First-principles data

Calculations on ordered In<sub>0.5</sub>Ga<sub>0.5</sub>S (space group P-6m2, No. 187) (0.5 GPa) with PBE+D3(BJ) yield a ΔV/V of -1.611 %.

Calculations on NbReS<sub>4</sub> (space group P-6m2, No. 187) (0.5 GPa) with rev-vdW-DF2 yield a ΔV/V of -1.016 %.

With r2SCAN+D3(BJ), we obtain for AlB<sub>7</sub>N<sub>8</sub> (space group P-6m2, No. 187) (3 GPa) a ΔV/V of -6.782 %.

Calculations on ordered CdS<sub>0.5</sub>Se<sub>0.5</sub> (space group P4/mmm, No. 123) (8 GPa) with LDA yield a ΔV/V of -7.506 %.

Calculations on Cd<sub>5</sub>S<sub>5</sub>SeZn (space group P3m1, No. 156) (0.5 GPa) with GGA-PBE yield a ΔV/V of -0.924 %.

With GGA-PBEsol, we obtain for Mo<sub>2</sub>Rh<sub>3</sub> (space group P-3m1, No. 164) (15 GPa) a ΔV/V of -4.743 %.

Calculations on Cd2AsCl (space group P3m1) (at 6 GPa) with GGA-PBEsol yield a ΔV/V of -16.89 %.

With rev-vdW-DF2, we obtain for BiGe<sub>2</sub>SbTe<sub>5</sub> (space group R3m, No. 160) (6 GPa) a ΔV/V of -11.97 %.

With GGA-PBEsol, we obtain for O<sub>5</sub>SbTa (space group I4mm, No. 107) (3 GPa) a ΔV/V of -2.354 %.

With rev-vdW-DF2, we obtain for In2PI (space group P-6m2) (at 4 GPa) a ΔV/V of -20.83 %.

Calculations on Cd<sub>3</sub>SeTe<sub>2</sub> (space group P-3m1, No. 164) (1.5 GPa) with GGA-PBEsol yield a ΔV/V of -2.304 %.

With GGA-PBEsol, we obtain for wurtzite ZnTe (space group P63mc) (at 6 GPa) a ΔV/V of -8.958 %.